According to PBEsol+SOC, InScCu4 (space group F-43m) has an average DOS within approximately ±0.2 eV of the Fermi level of 0.114 states/eV per atom.
At the LDA level, rhombohedral MoZn2 (space group R-3m, #166) (same cell size and shape as MoPd2) shows an average DOS within approximately ±0.2 eV of the Fermi level of 0.549 states/eV per atom and an average Fermi velocity of 5.097 10⁵ m/s.
At the LDA level, Ni4AgSb (space group C2/m) shows an average DOS within approximately ±0.2 eV of the Fermi level of 0.837 states/eV per atom.
At the PBEsol level, monoclinic In2Al2N3As (space group Pm, #6) (-1% equibiaxial strain in (001)) shows an average DOS within approximately ±0.2 eV of the Fermi level of 0.126 states/eV per atom, an E(ε) − E(0) of 2.106 meV/atom and a mean in-plane stress σ_∥ (positive = tensile) of -2.168 GPa.